DFT results

Mg2CdZnO4 (I-42m)
functional: PET-OMAD-S+D3(BJ) (machine-learned potential)
remark: without LO-TO splitting
highest Γ-point phonon frequency: 537 cm-1

Cs2CaTeS (Ima2)
functional: HSE06
density: 3.469 g/cm3
average nearest-neighbor distance ⟨dNN⟩: 3.099 Å
a: 7.532 Å
b-axis lattice constant: 8.152 Å
c: 14.52 Å
mean Te–neighbor distance (2 nearest neighbors): 3.085 Å